{"formula": "rhombohedral CoNiTi2O6", "sg": "R3", "xc": "BLYP", "remark": "not the ground state; doubtful", "effective mass of electrons [m_e]": 6.67}
{"formula": "monoclinic W3S5Te", "sg": "Cm", "xc": "PBE+D3(BJ)", "effective mass of electrons [m_e]": 0.49}